orthorhombic Hg$_{3}$Cs$_{2}$Te$_{4}$ in #60 by DFT-HSE06 => theoretical VBM–CBM gap 1.87 eV
orthorhombic AgLi$_{3}$O$_{2}$ in #72 by r²SCANh => theoretical VBM–CBM gap 2.68 eV
Li11Bi2I5 in R3m by DFT-HSE06 => theoretical VBM–CBM gap 1.48 eV
trigonal HfPt$_{2}$O$_{6}$ in #162 by DD-r²SCANH with spin-orbit coupling => theoretical VBM–CBM gap 3.20 eV